DFT results

DD-RSH-CAM predicts that tellurium at a substitutional site (TeSi) in diamond cubic Si has a d_min(Te–Si), q = +1 of 2.61 Å, a magnitude of the Te displacement from its lattice site for defect charge +1 of 0.01 Å, a d_min(Te–Si), q = 0 of 2.62 Å and a magnitude of the Te displacement from its lattice site for defect charge 0 of 0.05 Å.